Calculated properties

1. cesium tetrafluoroantimonate (Pbam), point defect Te_Sb, Wyckoff position 4g (0.03, 0.37, 0), chemical potential limit giving the lowest defect formation energy: r2SCAN with HSE06 band edges (remark: further charges may be stable) formation energy ΔEf with the Fermi level at the center of the bandgap 0.92 eV
2. Bi1 O6 Sb1 Sn1 (P-31c), point defect Nb_Sn, in the growth limit that most favours this defect: r2SCAN with HSE06 band edges formation energy ΔEf with the Fermi level at the center of the bandgap 0.18 eV